First-principles data

compound, space group, system, method, remark, result
m-zirconium oxide, -, "complex formed by Ge replacing Zr and Ge replacing Zr, charge +1, spin 1/2, about Ci symmetry, nucleus: Zr with 7 O at 2.04 to 2.29 Å, 4.81 Å from the atom with the most spin, mean of 2 alike", r2SCAN on HSE06 geometries, -, e²qQ/h (⁹¹Zr) 32.6 MHz; ∫(ρ↑ − ρ↓) dV over the atom's Voronoi cell 0.000 electrons
HfZrO4, Pc, "W on Hf's site, polar orthorhombic phase, Hf and Zr in alternate (001) planes, charge -1, spin 3/2, about C1 symmetry, nucleus: Zr with 7 O at 2.05 to 2.24 Å, 3.41 Å from the atom with the most spin", DD-PBE0 on HSE06 geometries, "not checked against measurements; the sign means little, as η is near 1", e²qQ/h (⁹¹Zr) -16.4 MHz